First-principles data

Task: estimate the TASK result for near-interfacial nitrogen vacancy in the SiO2/GaN(1-100) system (in GaN, 6.2 Å from interface 2, bonded to 4 Ga atoms) (remark: one site in one model; the same calculation in HSE06 missed its lab check).
Answer: thermodynamic charge transition level ε(+1/0) referenced to the GaN valence band maximum 2.59 eV and thermodynamic charge transition level ε(0/-1) referenced to the GaN valence band maximum 2.71 eV